rhombohedral-stacked WSe2 bilayer in the AbA BcB configuration, strain: -4% biaxial, stacking order: bottom → top, anions: uppercase by r²SCAN+rVV10 (remark: not checked against measurements) -> VB edge position at K relative to E_vac on the upper side -5.199 eV, fraction of the VBM state localized on layer 1 from the bottom 0.00 %, fraction of the VBM state localized on layer 2 from the bottom 100 %, E_CBM at wave vector 0.53 × ΓK w.r.t. the vacuum above the top surface -3.774 eV, proportion of the conduction-band-edge state localised in layer 1 from the bottom 55 %, proportion of the conduction-band-edge state localised in layer 2 from the bottom 45 %
an antiparallel bilayer of SnS2 on GaS in AbbA CbA stacking, sites lettered from the bottom, anions in capitals, strained to a common lattice by HSE06 on r²SCAN+rVV10 geometries (remark: not checked against measurements) -> valence band maximum with respect to the top-side vacuum level, at 0.24 of the Γ→K distance -6.659 eV, fraction of the VBM state localized on layer 1 from the bottom 93 %, fraction of the VBM state localized on layer 2 from the bottom 7 %, conduction band edge at M with respect to the vacuum level above the slab -4.882 eV, proportion of the conduction-band-edge state localised in layer 1 from the bottom 2 %, proportion of the conduction-band-edge state localised in layer 2 from the bottom 98 %